Relaxed structures from a DFT study of P on B's site at the B core of the 90° Shockley partial in BAs (F-43m)

They can include metastable forms and reference structures, such as a clean host or a free molecule. Learned potentials proposed many of the starting structures, and made any amorphous part.

The defect in the dipole's cell (As288B287P, charge +2), relaxed in r2SCAN:
576
Lattice="16.5858 -16.6472 0.0114 18.557 16.6472 -0.0169 0 0 13.5337" pbc="T T T"
As 17.327 -14.207 0.023
B 19.239 -13.496 0.023
As 13.287 -11.447 0.016
As 19.154 -11.426 0.016
B 15.24 -10.745 0.017
B 21.07 -10.705 0.011
As 9.277 -8.687 0.018
As 15.208 -8.664 0.013
As 21.043 -8.651 0.008
B 17.165 -7.971 0.012
As 17.189 -5.896 0.013
As 22.99 -5.917 0.003
B 24.934 -5.26 0.02
B 7.246 -5.175 0.015
B 13.268 -5.222 0.013
B 19.15 -5.204 0.009
As 24.968 -3.209 0.03
As 7.148 -3.082 0.012
As 19.236 -3.13 0.009
B 3.207 -2.428 0.025
B 15.411 -2.402 0.015
B 21.204 -2.448 0
As 15.592 -0.326 0.034
B 0.982 0.354 0.032
B 17.576 0.358 0.006
As 17.801 2.431 0.011
As 29.997 2.374 0.016
As 6.486 2.491 0.007
As 12.065 2.594 0.028
B 25.824 3.013 0.035
B 19.789 3.121 0.007
B 31.938 3.124 0.01
B 14.009 3.19 0.014
As 25.847 5.13 0.017
As 14.079 5.24 0.011
As 19.89 5.196 0.007
B 27.839 5.839 0.005
B 16.024 5.908 0.007
B 21.873 5.875 0.009
As 10.25 7.981 -0.006
As 16.053 7.968 0.006
As 21.902 7.96 0.007
B 12.19 8.639 0.015
B 17.994 8.661 0.003
B 23.871 8.651 0.011
As 12.183 10.677 0.032
As 17.974 10.732 0.001
As 23.847 10.747 0.005
B 14.104 11.374 -0.004
B 19.911 11.433 0.001
As 19.831 13.508 0.001
B 15.94 14.178 -0.007
B 26.908 -2.583 0.109
As 2.983 -0.338 0.065
B 6.731 0.398 0.08
As 13.44 -3.153 0.158
As 27.215 -0.589 0.412
B 11.59 0.61 0.352
B 9.936 0.578 1.01
As 29.49 -0.557 1.545
As 9.319 2.551 1.53
As 10.292 -3.017 1.595
B 7.361 5.969 1.643
As 14.408 -14.216 1.71
B 16.334 -13.503 1.713
As 16.239 -11.432 1.708
As 22.039 -11.397 1.693
B 12.256 -10.79 1.707
B 18.174 -10.734 1.706
As 12.236 -8.68 1.701
As 18.141 -8.663 1.703
As 23.932 -8.649 1.679
B 8.287 -7.968 1.71
B 14.214 -7.987 1.708
B 20.082 -7.964 1.701
B 25.874 -8.002 1.696
As 25.874 -5.975 1.706
As 14.242 -5.897 1.722
As 20.101 -5.901 1.7
As 8.282 -5.844 1.7
B 16.222 -5.2 1.706
B 22.049 -5.219 1.696
B 10.273 -5.132 1.654
As 22.117 -3.153 1.698
As 4.229 -3.104 1.72
As 16.322 -3.119 1.725
B 29.702 -2.583 1.697
B 24.068 -2.491 1.714
B 6.18 -2.36 1.741
B 18.305 -2.423 1.702
B 12.37 -2.34 1.716
As 24.24 -0.408 1.682
As 18.493 -0.349 1.695
B 20.492 0.344 1.667
B 33.229 0.346 1.684
B 14.703 0.374 1.732
As 20.748 2.413 1.691
As 3.637 2.455 1.707
As 14.905 2.45 1.707
B 28.872 2.979 1.704
B 16.868 3.131 1.703
B 22.783 3.076 1.692
B 5.514 3.195 1.689
B 11.169 3.318 1.697
As 28.827 5.115 1.696
As 16.966 5.202 1.699
As 22.858 5.167 1.697
As 11.202 5.321 1.696
B 24.859 5.832 1.717
B 13.142 5.94 1.701
B 18.928 5.893 1.698
As 13.159 7.976 1.706
As 18.964 7.968 1.696
As 24.874 7.952 1.703
B 15.09 8.658 1.698
B 20.922 8.662 1.696
As 15.072 10.713 1.698
As 20.904 10.745 1.695
B 16.992 11.419 1.693
B 22.857 11.456 1.698
As 16.917 13.486 1.687
B 18.826 14.2 1.691
As 18.614 16.29 1.698
B 27.805 -5.32 1.755
As 27.8 -3.293 1.799
As 12.738 -0.272 1.784
B 3.957 0.377 1.769
As 26.739 2.312 1.776
As 6.024 -0.263 1.872
B 26.195 0.283 1.939
As 9.842 -0.233 3.035
B 9.394 -2.294 3.291
As 32.277 -0.385 3.343
B 23.307 0.306 3.344
B 30.235 0.309 3.316
B 8.344 3.282 3.252
As 8.328 5.303 3.314
As 17.332 -14.206 3.404
B 19.24 -13.492 3.407
As 13.282 -11.453 3.397
As 19.153 -11.427 3.398
B 15.238 -10.75 3.398
B 21.072 -10.722 3.392
As 9.277 -8.686 3.399
As 15.208 -8.67 3.398
As 21.04 -8.666 3.39
B 11.248 -7.96 3.386
B 17.165 -7.974 3.394
B 22.97 -7.982 3.377
As 17.189 -5.899 3.396
As 22.975 -5.943 3.386
As 11.255 -5.841 3.371
B 24.916 -5.317 3.391
B 13.25 -5.165 3.4
B 19.148 -5.204 3.391
B 7.302 -5.111 3.399
As 24.931 -3.299 3.397
As 30.64 -3.209 3.408
As 13.317 -3.067 3.425
As 19.234 -3.133 3.392
As 7.288 -2.974 3.393
B 3.19 -2.432 3.403
B 15.348 -2.402 3.407
B 21.195 -2.445 3.386
As 21.356 -0.369 3.372
As 2.966 -0.341 3.416
As 15.563 -0.329 3.444
B 0.991 0.356 3.391
B 17.573 0.357 3.41
As 17.803 2.429 3.394
As 23.717 2.364 3.414
As 29.966 2.382 3.377
As 12.027 2.489 3.376
As 6.465 2.559 3.395
B 13.976 3.148 3.394
B 19.794 3.118 3.386
B 31.926 3.114 3.377
As 25.842 5.126 3.434
As 14.064 5.214 3.39
As 19.895 5.196 3.387
B 27.838 5.835 3.395
B 16.013 5.893 3.389
B 21.88 5.879 3.387
B 10.247 5.974 3.38
As 10.251 7.997 3.389
As 16.047 7.957 3.388
As 21.912 7.971 3.386
B 12.194 8.64 3.402
B 17.988 8.655 3.388
B 23.888 8.672 3.39
As 12.189 10.671 3.422
As 17.97 10.727 3.385
As 23.881 10.783 3.384
B 14.101 11.383 3.396
B 19.905 11.427 3.385
As 19.823 13.501 3.381
B 15.937 14.18 3.377
B 26.827 -2.595 3.507
B 11.785 0.403 3.451
B 25.814 3.007 3.477
B 6.921 0.564 3.696
As 26.515 -0.592 3.812
B 8.565 0.562 4.405
As 24.229 -0.565 4.928
As 9.185 2.525 4.928
As 10.285 -3.008 5.037
B 33.219 0.344 5.047
B 7.369 5.955 5.031
As 14.393 -14.22 5.089
B 16.326 -13.51 5.094
As 16.234 -11.438 5.091
As 22.037 -11.389 5.091
B 12.281 -10.754 5.088
B 18.17 -10.739 5.09
As 12.252 -8.66 5.078
As 18.137 -8.669 5.087
As 23.936 -8.652 5.066
B 8.286 -7.97 5.09
B 14.221 -7.967 5.084
B 20.076 -7.974 5.082
B 25.872 -7.985 5.088
As 25.874 -5.955 5.097
As 14.243 -5.881 5.081
As 20.092 -5.914 5.083
As 8.285 -5.848 5.085
B 27.809 -5.305 5.124
B 16.223 -5.195 5.084
B 22.035 -5.242 5.077
B 10.269 -5.128 5.064
As 22.088 -3.193 5.078
As 4.217 -3.123 5.084
As 16.316 -3.119 5.085
B 24.026 -2.578 5.074
B 29.661 -2.507 5.087
B 6.151 -2.366 5.082
B 18.302 -2.423 5.082
B 12.328 -2.34 5.117
As 29.48 -0.414 5.055
As 18.501 -0.349 5.091
B 20.48 0.349 5.071
B 3.841 0.372 5.121
B 14.582 0.377 5.146
As 14.888 2.445 5.091
As 20.734 2.419 5.083
As 3.634 2.46 5.088
B 16.862 3.125 5.082
B 22.752 3.098 5.084
B 28.954 3.084 5.096
B 5.518 3.215 5.091
B 11.124 3.181 5.06
As 11.175 5.241 5.064
As 16.964 5.199 5.081
As 22.848 5.181 5.084
As 28.878 5.171 5.083
B 13.12 5.903 5.082
B 18.928 5.888 5.079
B 24.845 5.856 5.1
As 13.146 7.953 5.088
As 18.963 7.964 5.078
As 24.869 7.963 5.086
B 15.084 8.639 5.079
B 20.921 8.656 5.078
As 15.073 10.694 5.078
As 20.901 10.738 5.074
B 16.99 11.416 5.075
B 22.852 11.443 5.075
As 16.92 13.489 5.071
B 18.833 14.2 5.072
As 18.628 16.291 5.061
As 27.798 -3.275 5.16
As 5.793 -0.285 5.173
As 12.501 -0.253 5.245
As 26.987 2.347 5.165
B 27.53 0.306 5.327
As 8.67 -0.264 6.406
As 11.269 -5.862 6.745
B 9.125 -2.324 6.655
As 21.435 -0.378 6.728
As 32.355 -0.378 6.749
B 23.486 0.306 6.7
B 30.413 0.304 6.716
As 23.755 2.373 6.745
B 8.342 3.258 6.66
As 8.321 5.285 6.717
As 17.328 -14.207 6.789
B 19.239 -13.497 6.79
As 13.287 -11.446 6.782
As 19.154 -11.426 6.783
B 15.24 -10.745 6.783
B 21.07 -10.705 6.778
As 9.279 -8.683 6.782
As 15.208 -8.665 6.776
As 21.043 -8.652 6.775
B 11.254 -7.97 6.766
B 17.165 -7.971 6.778
B 22.979 -7.965 6.76
As 17.188 -5.895 6.775
As 22.99 -5.917 6.77
B 24.934 -5.259 6.787
B 7.251 -5.171 6.774
B 13.262 -5.181 6.769
B 19.15 -5.204 6.775
As 24.968 -3.209 6.797
As 30.642 -3.225 6.762
As 7.181 -3.08 6.766
As 13.351 -3.093 6.751
As 19.236 -3.13 6.772
B 3.208 -2.428 6.788
B 15.364 -2.41 6.771
B 21.205 -2.448 6.766
As 2.985 -0.338 6.831
As 15.582 -0.336 6.786
B 0.983 0.354 6.799
B 6.738 0.396 6.844
B 17.566 0.355 6.77
As 17.797 2.427 6.775
As 29.997 2.374 6.783
As 6.488 2.489 6.773
As 12.065 2.561 6.788
B 25.824 3.013 6.802
B 19.786 3.12 6.772
B 31.938 3.125 6.777
B 14.001 3.183 6.774
As 25.848 5.132 6.782
As 14.077 5.233 6.775
As 19.89 5.195 6.773
B 27.839 5.842 6.771
B 16.02 5.906 6.772
B 21.872 5.875 6.775
B 10.247 5.951 6.75
As 10.251 7.981 6.76
As 16.052 7.966 6.773
As 21.903 7.961 6.772
B 12.19 8.639 6.781
B 17.993 8.661 6.769
B 23.872 8.653 6.776
As 12.182 10.678 6.799
As 17.974 10.731 6.768
As 23.853 10.749 6.769
B 14.104 11.374 6.763
B 19.91 11.432 6.767
As 19.832 13.508 6.767
B 15.94 14.178 6.76
B 26.908 -2.583 6.876
B 11.603 0.577 7.063
As 27.215 -0.589 7.179
B 9.951 0.57 7.753
As 10.293 -3.016 8.341
As 29.49 -0.557 8.311
As 9.324 2.545 8.293
As 23.932 -8.649 8.445
B 10.273 -5.132 8.408
B 12.369 -2.34 8.405
As 24.24 -0.408 8.449
B 20.491 0.344 8.433
B 11.172 3.318 8.441
B 7.362 5.967 8.409
As 14.408 -14.216 8.477
B 16.334 -13.503 8.48
As 16.239 -11.432 8.474
As 22.04 -11.397 8.46
B 12.256 -10.79 8.473
B 18.174 -10.734 8.473
As 12.236 -8.68 8.462
As 18.141 -8.663 8.469
B 8.288 -7.969 8.474
B 14.214 -7.989 8.469
B 20.082 -7.964 8.467
B 25.874 -8.002 8.462
As 25.874 -5.975 8.472
As 14.243 -5.899 8.453
As 20.101 -5.901 8.466
As 8.282 -5.844 8.459
B 27.804 -5.32 8.522
B 16.223 -5.201 8.469
B 22.049 -5.219 8.463
As 22.117 -3.153 8.464
As 4.231 -3.105 8.482
As 16.322 -3.119 8.456
B 29.702 -2.583 8.463
B 24.068 -2.491 8.481
B 6.181 -2.361 8.483
B 18.304 -2.423 8.464
As 12.738 -0.272 8.528
As 18.491 -0.349 8.455
B 33.229 0.346 8.451
B 3.958 0.377 8.535
B 14.703 0.374 8.487
As 26.739 2.312 8.542
As 14.904 2.449 8.467
As 20.748 2.413 8.456
As 3.638 2.454 8.474
B 28.872 2.979 8.47
B 16.868 3.13 8.467
B 22.783 3.076 8.458
B 5.515 3.194 8.454
As 28.827 5.115 8.461
As 16.966 5.202 8.464
As 22.858 5.167 8.463
As 11.203 5.32 8.457
B 24.859 5.831 8.483
B 13.142 5.94 8.463
B 18.928 5.893 8.463
As 13.159 7.976 8.472
As 18.964 7.968 8.462
As 24.874 7.951 8.468
B 15.09 8.658 8.464
B 20.922 8.662 8.462
As 15.072 10.713 8.464
As 20.904 10.745 8.46
B 16.992 11.419 8.459
B 22.857 11.455 8.46
As 16.917 13.486 8.453
B 18.826 14.2 8.457
As 18.614 16.29 8.464
As 27.8 -3.293 8.566
As 6.026 -0.264 8.633
B 26.195 0.283 8.705
As 9.83 -0.229 9.796
As 13.408 -3.139 10.008
B 9.356 -2.293 10.016
B 8.346 3.279 10.015
B 22.97 -7.982 10.143
As 11.248 -5.851 10.123
As 7.255 -2.983 10.15
As 21.356 -0.369 10.137
As 32.278 -0.385 10.11
B 23.307 0.306 10.111
B 30.235 0.308 10.083
As 29.966 2.382 10.143
As 12.024 2.514 10.129
B 31.926 3.114 10.144
As 8.329 5.302 10.08
B 10.248 5.974 10.142
As 23.874 10.779 10.148
As 19.823 13.501 10.146
B 15.938 14.18 10.143
As 17.331 -14.206 10.171
B 19.24 -13.492 10.173
As 13.282 -11.454 10.163
As 19.153 -11.427 10.165
B 15.238 -10.751 10.164
B 21.072 -10.722 10.158
As 9.275 -8.691 10.162
As 15.208 -8.67 10.161
As 21.04 -8.666 10.157
B 11.248 -7.969 10.152
B 17.165 -7.975 10.161
As 17.189 -5.9 10.158
As 22.975 -5.943 10.153
B 24.916 -5.317 10.158
B 13.256 -5.214 10.154
B 19.149 -5.204 10.158
B 7.295 -5.12 10.159
As 24.931 -3.299 10.164
As 30.641 -3.209 10.175
As 19.234 -3.133 10.155
B 3.19 -2.432 10.166
B 15.393 -2.397 10.162
B 21.194 -2.444 10.152
As 2.966 -0.341 10.182
As 15.569 -0.321 10.197
B 0.991 0.356 10.158
B 11.778 0.425 10.184
B 17.58 0.359 10.175
As 17.806 2.431 10.157
As 23.716 2.364 10.18
As 6.465 2.558 10.161
B 25.814 3.006 10.244
B 19.797 3.118 10.152
B 13.981 3.153 10.154
As 25.841 5.125 10.2
As 14.065 5.219 10.154
As 19.895 5.197 10.152
B 27.838 5.831 10.162
B 16.015 5.895 10.155
B 21.879 5.878 10.153
As 10.251 7.997 10.154
As 16.047 7.959 10.154
As 21.91 7.97 10.151
B 12.194 8.639 10.168
B 17.989 8.656 10.154
B 23.886 8.668 10.155
As 12.189 10.671 10.188
As 17.97 10.727 10.151
B 14.102 11.383 10.163
B 19.905 11.427 10.15
B 26.827 -2.595 10.274
B 6.918 0.561 10.461
As 26.515 -0.592 10.579
B 8.561 0.562 11.174
As 24.229 -0.565 11.695
As 9.184 2.528 11.697
As 12.252 -8.663 11.845
As 23.936 -8.652 11.832
B 20.076 -7.974 11.849
As 14.252 -5.889 11.849
As 20.091 -5.914 11.849
B 10.254 -5.184 11.832
B 22.034 -5.242 11.844
As 22.087 -3.193 11.844
As 10.051 -3.091 11.794
B 24.026 -2.578 11.841
B 18.309 -2.422 11.849
As 29.48 -0.414 11.822
B 20.482 0.349 11.838
B 33.219 0.344 11.814
As 20.735 2.419 11.85
B 16.876 3.134 11.849
B 11.121 3.19 11.823
As 11.173 5.249 11.83
As 16.968 5.206 11.848
As 28.878 5.17 11.85
B 13.121 5.905 11.848
B 18.931 5.891 11.846
B 7.369 5.955 11.797
As 18.964 7.966 11.845
B 15.085 8.64 11.846
B 20.922 8.656 11.845
As 15.073 10.694 11.845
As 20.9 10.738 11.841
B 16.991 11.417 11.842
B 22.851 11.443 11.842
As 16.921 13.489 11.837
B 18.833 14.2 11.839
As 18.628 16.291 11.827
As 14.393 -14.22 11.856
B 16.326 -13.51 11.861
As 16.234 -11.438 11.858
As 22.037 -11.389 11.858
B 12.281 -10.757 11.855
B 18.17 -10.739 11.857
As 18.136 -8.669 11.854
B 8.281 -7.988 11.857
B 14.222 -7.974 11.852
B 25.873 -7.986 11.855
As 25.874 -5.956 11.864
As 8.257 -5.872 11.852
B 27.809 -5.306 11.891
B 16.229 -5.201 11.851
As 27.799 -3.275 11.927
As 4.209 -3.123 11.851
As 16.326 -3.126 11.852
B 29.661 -2.507 11.854
B 6.14 -2.364 11.85
P 12.305 -2.339 11.875
As 5.789 -0.283 11.94
As 18.504 -0.349 11.858
B 3.838 0.373 11.888
B 14.632 0.407 11.914
As 26.987 2.346 11.932
As 3.634 2.461 11.855
As 14.902 2.474 11.858
B 22.752 3.097 11.85
B 28.954 3.083 11.862
B 5.518 3.214 11.857
As 22.846 5.179 11.851
B 24.843 5.851 11.867
As 13.147 7.954 11.855
As 24.862 7.956 11.853
As 12.516 -0.034 12.031
B 27.53 0.306 12.094
As 8.664 -0.256 13.182
B 8.341 3.26 13.429
B 11.254 -7.978 13.535
B 22.978 -7.965 13.527
As 11.262 -5.87 13.527
As 30.642 -3.225 13.529
B 9.085 -2.317 13.469
As 21.436 -0.378 13.496
As 32.355 -0.378 13.515
B 23.486 0.306 13.467
B 30.413 0.304 13.483
As 23.755 2.373 13.512
As 8.32 5.287 13.484
B 10.246 5.951 13.52
